DFT results

DFT-LDA predicts that ZrTiSi4 (F222) (biaxial ε_∥ = +1.6%, (001) plane) has an electronic DOS in a window of about ±0.2 eV centered on the Fermi energy of 0.354 states/eV per atom and a mean biaxial stress (tension positive) of 4.864 GPa.
DFT (PBE) predicts that B2 HfPd (remark: doubtful: the cell isn't fully relaxed) has an electronic DOS in a window of about ±0.2 eV centered on the Fermi energy of 0.447 states/eV per atom and a mean carrier speed at the Fermi energy of 5.262 10⁵ m/s.